Computed values

RPBE//r²SCAN+rVV10 run on β-Si₃N₄(0001) with NH₂ and NH coverages of 6.0 and 6.0 nm⁻², etch step (*N)ZrF3 + HCl(g) → *NH + ZrClF3(g) (HCl breaking the last Zr-N back bond; once the site has reacted with 2 HF; Zr in place of the reacting Si atom; the site also has a dative bond to *NH2), periodic slab with a lateral area of 1.50 nm² (remark: not checked against measurements) finished: ΔE_rxn with reactants and products at infinite separation = -0.44 eV
rev-vdW-DF2 run on the reaction Ir(acac)(CO)2* + H* → Ir(CO)2* + Hacac* on Ir(100), Hacac: acetylacetone (enol), acac: acetylacetonate (remark: this method puts whole depositions too far uphill) finished: ΔE_rxn (species adsorbed separately) = -0.46 eV
r²SCAN+rVV10 run on clean InP (111)A substrate with the (2×2) surface structure, reaction GaCl3(g) → GaCl2* + Cl* (dissociative adsorption; GaCl2 goes to the P atom and Cl to the In atom) at two bonded surface atoms (bare In and bare P), 1.80 nm² slab cell (remark: not checked against measurements; other bonds change too) finished: reaction energy with the separated reactants as the zero of energy, to the product = -2.89 eV
optB88-vdW//rev-vdW-DF2 run on the reaction SiH4* → SiH3* + H* on Si-terminated CoSi2(111) precovered with 5.4 Co per nm², 1.12 nm² cell (remark: not checked against measurements; an adsorbed state may be short-lived; it may split as it lands) finished: ΔE_rxn (species adsorbed separately) = -0.66 eV
RPBE//r²SCAN+rVV10 run on m-HfO₂(1̄11) surface with mixed hydroxylation, 2.3 bridging and 2.3 terminal OH per nm², reaction O-H* + CoCp2 → O-Co(C5H5)* + CpH (first ligand exchange), 1.31 nm² slab cell (remark: not checked against measurements; its electronic state is in doubt) finished: energy of the separated products relative to the separated reactants = 1.27 eV, energy required to desorb the gaseous product = -0.02 eV
ωB97M-V//r²SCAN+rVV10 run on Ge(111), with one F on each top Ge atom, etch step (*Ge)3GeF + Cl2(g) → (*Ge)2GeClF + *GeCl (Cl2 breaking the Ge-Ge back bond), 1.25 nm² cell (remark: not checked against measurements; a ligand bridges two atoms, which the equation doesn't show; other bonds change too) finished: reaction energy with the separated reactants as the zero of energy = -0.95 eV
optB88-vdW//rev-vdW-DF2 run on reaction Ti(NH3)CpCl2* → Ti(NH3)CpCl* + Cl* on N/Ti-terminated TiN(100) (remark: this method puts whole depositions too far uphill) finished: ΔE_rxn (species adsorbed separately) = -0.09 eV
rev-vdW-DF2 on r²SCAN+rVV10 geometries run on amorphous SiO2 with one OH group to six Si (modelled as Si36O75H6), reaction Si-O + H2S → Si-SH + H-O of one molecule with one Si-O bond, at one 1.61 Å bond picked as typical, with the attacked Si bonded to 4 O, and the leaving O to 2 Si at an angle of 156° to the bond (remark: the same calculation in r2SCAN+rVV10 missed its lab check on reaction energies; the glass is a bond-switching model) finished: overall reaction energy from the free gas molecule and guest-free glass to the product (negative if downhill) = 1.15 eV
RPBE//rev-vdW-DF2 run on CH₃CH₂OH* + O* → CH₃CH₂O* + OH* on Mo(110) (10.7 O/nm² precoverage), simulation cell of 1.12 nm² in the surface plane (remark: not checked against measurements; the layer has a lower arrangement that the search missed) finished: ΔE_rxn (species adsorbed separately) = -0.35 eV
optB88-vdW//rev-vdW-DF2 run on dissociation of adsorbed CH₂C(O)CHC(CH₂)O into adsorbed CH₂C(O)CHC(CH)O and H on the Al/Ru-terminated RuAl(110) surface (remark: not checked against measurements) finished: ΔE_rxn (species adsorbed separately) = -0.13 eV
r²SCAN on r²SCAN+rVV10 geometries run on InGaZnO₄ in non-crystalline form, reaction Zn-O + HBr → Zn-Br + H-O of one molecule with one Zn-O bond, avg. over 3 typical bond sites (remark: the same calculation in r2SCAN+rVV10 missed its lab check on reaction energies; a learned potential made the glass; the search is unsure in glasses with a metal; at some sites the attacked bond doesn't fully break; at some sites it includes a lasting rearrangement of the glass) finished: overall reaction energy from the free gas molecule and guest-free glass to the product (negative if downhill) = 1.47 eV
optB88-vdW//rev-vdW-DF2 run on CH₃CH₂I* dissociation into C₂H₅* + I* on the Rh(111) surface at an acac coverage of 1.9 nm⁻², 1.57 nm² cell, acac: acetylacetonate (remark: not checked against measurements) finished: ΔE_rxn (species adsorbed separately) = -1.41 eV
optB88-vdW//rev-vdW-DF2 run on SiF₂CH₃* dissociation into CH₃* + SiF₂* on the silicon-terminated (210) surface of HfSi (b < c < a setting) (remark: not checked against measurements) finished: ΔE_rxn (species adsorbed separately) = 0.84 eV
rev-vdW-DF2 on r²SCAN+rVV10 geometries run on Nb₂O₅ in non-crystalline form, reaction Nb-O + H2 → Nb-H + H-O of one molecule with one Nb-O bond, single typical site: bond length 2 Å, Nb under attack with 6 O neighbors, departing O with 2 Nb neighbors and a bond angle of 163° (remark: the same calculation in r2SCAN+rVV10 missed its lab check on reaction energies; a learned potential made the glass; other bonds change too; the search is unsure in glasses with a metal; reducing the cations instead may be far more favourable; the attacked bond doesn't fully break) finished: overall reaction energy from the free gas molecule and guest-free glass to the product (negative if downhill) = 1.19 eV
RPBE//rev-vdW-DF2 run on reaction cyclo[C(CH2CH3)CH2CH2CHCH]* → EtCpH* + H* on Al-terminated Ni2Al3(10-11), EtCpH: 1-ethylcyclopentadiene (remark: not checked against measurements) finished: ΔE_rxn (species adsorbed separately) = 0.03 eV
r²SCAN+rVV10//rev-vdW-DF2 run on reaction H2* → 2 H* on Ni-terminated δ-Ni2Si(100) (axes b < a < c) precovered with 13.4 Si per nm², simulation cell of 1.05 nm² in the surface plane (remark: not checked against measurements; the surface itself rearranges) finished: ΔE_rxn (species adsorbed separately) = -1.85 eV